First-principles data

[HISS] O dangling bond (backed by one Si) with added F near the interface of SiO2 on Si(001) (model 2), 3.8 Å into the amorphous SiO2 from interface 2 (remark: one site in one model; one charge is only metastable; a lower structure may be missing; the passivant doesn't stay bonded at the defect; the defect moves or rebonds away from this site; a nearby site is lower; a lower state of another sort isn't counted; its depth differs with its charge; the same calculation in HSE06 missed its lab check): ε(0/-1) − E_VBM, Si = -1.16 eV
[HISS] an O vacancy with added H near the interface of Al-doped HfO2/SiO2 on Si(001), 0.5 Å into the amorphous SiO2 from interface 2, the first interface of SiO2 with HfO2 (remark: one site in one model; one charge is only metastable; the passivant doesn't stay bonded at the defect; the same calculation in HSE06 missed its lab check): ε(0/-1) − E_VBM, Si = -0.38 eV